Computed values

## Mg2Co3Ni3C2 (P-4m2), neutral Co-on-Mg antisite (next to 4 Co and 8 Ni), 40-atom cell
PBEsol results
density of states within about 0.4 eV of the Fermi level: 0.816 states/eV per atom
spin polarisation near the Fermi level: -13.50 %
net spin moment of the cell: 3.677 μB
largest spin moment on one atom: 2.080 μB

## hexagonal La2O3 (P-3m1), (0001) surface, 18.6 Å film
vdW-DF2 results
electron affinity: 2.02 eV
lab value: La2O3 (P-3m1): electron affinity = 1.9 eV